DFT results

The (112̄0) face of gray arsenic (R3̄m) (slab thickness = 17.1 Å) was studied in r2SCAN meta-GGA (remark: doubtful: it includes the strain energy of another functional's geometry), where its surface energy equals 0.78 J/m².
The (11-20) surface of CdZnSe2 (R3m) (4.1 Å film) was studied in DFT (PBE) (remark: doubtful: it includes the strain energy of another functional's geometry), where its surface energy equals 0.20 J/m².
The (100) surface of Si3CGe2 (I-4m2) (9.1 Å film) was studied in DFT (PBE) (remark: doubtful: it includes the strain energy of another functional's geometry), where its surface energy equals 0.83 J/m².
The (101̄0) face of gallium nitride (slab thickness = 11.0 Å) was studied in Stillinger-Weber (force field), where its surface energy equals 2.09 J/m².
The (100) face of RuCo₅ (C2/m) (slab thickness = 6.1 Å) was studied in DFT (PBEsol), where its surface energy equals 2.65 J/m².
The (112̄0) face of TiSiC₂ (P6₃mc) (slab thickness = 6.5 Å) was studied in DFT (PBE), where its surface energy equals 1.94 J/m².
The (112̄0) face of NbSiC₂ (R3m) (slab thickness = 9.6 Å) was studied in DFT (PBE), where its surface energy equals 1.68 J/m².
Within DFT (PBEsol), the (101) surface of PtGe4 (P4/nbm) (7.6 Å film) is found to have a surface energy of 0.72 J/m².
Within DFT (PBEsol), the (10-10) surface of GaInN2 (R-3m) (4.5 Å film) is found to have a surface energy of 1.62 J/m².
The (110) face of Fe₂RuPb (Fm3̄m) (slab thickness = 4.3 Å) was studied in DFT (PBEsol), where its surface energy equals 0.83 J/m².
The (110) face of TiNi₂AuZn₂ (P4mm) (slab thickness = 6.3 Å) was studied in DFT (PBE), where its surface energy equals 1.32 J/m².
Within DFT (PBE), the (112̄0) face of lithium zinc antimonide (P6₃mc) (slab thickness = 8.7 Å) (remark: doubtful: it includes the strain energy of another functional's geometry) is found to have a surface energy of 0.51 J/m².
Within r2SCAN meta-GGA, the (111) face of Pd₃In (Pm3̄m) (slab thickness = 9.1 Å) (remark: doubtful: it includes the strain energy of another functional's geometry) is found to have a surface energy of 1.18 J/m².
Within PET-OMat-S+D3(BJ) (machine-learned potential), the (0001) face of beta-germanium nitride (P6₃/m) (slab thickness = 7.7 Å) is found to have a surface energy of 2.26 J/m².
The (001) surface of ScInN2 (I41/amd) (4.5 Å film) was studied in DFT (PBEsol), where its surface energy equals 1.09 J/m².
The (001) face of PdNi₅Al₆ (C2/m) (slab thickness = 18.4 Å) was studied in BLYP (remark: doubtful: it includes the strain energy of another functional's geometry), where its surface energy equals 1.05 J/m².
Within DFT (PBE), the (100) face of GePb₂ (I4̄m2) (slab thickness = 9.3 Å) is found to have a surface energy of 0.09 J/m².
Within DFT (PBE), the (001) surface of VF2 (P42/mnm) (6.6 Å film) is found to have a surface energy of 0.93 J/m².
The (010) face of CuAl₃ (C2/m) (slab thickness = 8.4 Å) was studied in r2SCAN meta-GGA, where its surface energy equals 1.03 J/m².
The (110) surface of Li3Au (Fm-3m) (13.2 Å film) was studied in MACE-MPA-0 (machine-learned potential), where its surface energy equals 0.51 J/m².
The (112̄0) face of ScZnAlO₄ (R3m) (slab thickness = 4.9 Å) was studied in MACE-MPA-0 (machine-learned potential), where its surface energy equals 0.59 J/m².
Within PET-OMAD-S (machine-learned potential), the (11-20) surface of TiNbCN (P3m1) (8.9 Å film) is found to have a surface energy of 2.45 J/m².
The (10-10) surface of HfWN2 (P-3m1) (7.6 Å film) was studied in DFT (PBE) (remark: doubtful: it includes the strain energy of another functional's geometry), where its surface energy equals 0.80 J/m².
Within BLYP, the (111) surface of fcc Ir (Fm-3m) (4.5 Å film) (remark: doubtful: it includes the strain energy of another functional's geometry) is found to have a surface energy of 1.54 J/m².
The (100) face of orthorhombic dinickel silicide (slab thickness = 9.8 Å) was studied in PET-OMAD-S (machine-learned potential), where its surface energy equals 2.05 J/m².
Within DFT (PBEsol), the (110) face of nickel (slab thickness = 3.7 Å) is found to have a surface energy of 2.70 J/m². Experiment gives Ni (Fm-3m) a mean surface energy of 1.81 J/m² (solid-vapor, at the melting point).
The (010) face of FeNiB₂ (P2₁/m) (slab thickness = 9.0 Å) was studied in DFT-LDA (remark: doubtful: it includes the strain energy of another functional's geometry), where its surface energy equals 3.57 J/m².
The (001) face of scheelite zirconium germanate (slab thickness = 10.5 Å) was studied in DFT (PBEsol), where its surface energy equals 1.10 J/m².
The (112̄0) face of ordered Hg₀.₅Zn₀.₅S (P3m1) (slab thickness = 3.9 Å) was studied in DFT (PBEsol), where its surface energy equals 0.23 J/m².
The (100) surface of MnP-type PtGe (Pnma) (8.7 Å film) was studied in MACE-MPA-0 (machine-learned potential), where its surface energy equals 1.23 J/m².
Within r2SCAN meta-GGA, the (112̄0) face of ordered Ga₀.₅Al₀.₅P (P3m1) (slab thickness = 9.6 Å) is found to have a surface energy of 0.88 J/m².
The (112̄0) face of TaNbC (P3m1) (slab thickness = 7.8 Å) was studied in DFT (PBE) (remark: doubtful: it includes the strain energy of another functional's geometry), where its surface energy equals 3.21 J/m².